tetragonal La2ScMgSb2 (#115)
functional: r2SCAN+rVV10
density: 5.81 g/cm3
ΔE vs. competing phases: 110 meV/atom
crystal binding energy relative to isolated atoms: 4.27 eV/atom
electronic DOS g(EF): 0.86 per eV per atom

CsInSiF6 (F-43m)
functional: r2SCAN
magnetic moment: 0.00 μ_B/atom

monoclinic Zn2HfTiN4 (#8)
functional: HSE06+D3
calculated Eg (direct): 2.69 eV
density: 7.76 g/cm3

TlVO2(TeO3) (Pna21)
functional: r2SCAN
magnetic moment: 0.00 μ_B/atom